Simulation summary

Calculations on interstitial hydrogen close to the interface of a HfO<sub>2</sub>/SiO<sub>2</sub> bilayer on (001)-oriented Si<sub>0.75</sub>Ge<sub>0.25</sub> biaxially strained to the Si lattice constant (a-SiO<sub>2</sub> region, 1.4 Å from interface 1 (top face of Si<sub>0.75</sub>Ge<sub>0.25</sub>(001) facing SiO<sub>2</sub>), 2×Si at q = +1, 1×Si at q = -1) with TASK (remark: one site in one model; its rebonding leaves an atom further out short of a bond; the same calculation in HSE06 missed its lab check) yield an energy of the 0/-1 transition level relative to the valence-band edge of Si<sub>0.75</sub>Ge<sub>0.25</sub> of 0.56 eV.
With TASK, we obtain for a Si vacancy near the pseudomorphic Si/Si<sub>0.75</sub>Ge<sub>0.25</sub>(001) interface (7.6 Å into Si<sub>0.75</sub>Ge<sub>0.25</sub> from interface 1, local environment 1 Ge + 3 Si) (remark: one site in one model; the same calculation in HSE06 missed its lab check) an energy of the -1/-2 transition level relative to the valence-band edge of Si<sub>0.75</sub>Ge<sub>0.25</sub> of 0.67 eV.